1. Au13Cu3 [Amm2], neutral gold vacancy defect (site 5 of 7), 32-atom host supercell, Au-rich regime: HSE06 hybrid DFT (remark: doubtful: it includes the strain energy of another functional's geometry) formation energy E_f 0.78 eV
2. SnSi5Ge6 [P2], neutral silicon interstitial, pure-element reservoirs, 24-atom supercell: DFT-LDA (remark: doubtful: it includes the strain energy of another functional's geometry) formation energy E_f 3.13 eV
3. In6PAs3Sb2 [P-4m2], neutral arsenic-on-antimony antisite, pure-element reservoirs, 24-atom supercell: PET-OMat-S (machine-learned potential) formation energy E_f -0.30 eV
4. TiCu7Al5 [C2], neutral aluminum vacancy defect (next to 5 Al, 8 Cu and 1 Ti), pure-element reservoirs, 26-atom supercell: PET-MAD-S 1.6 (machine-learned potential) formation energy E_f 2.23 eV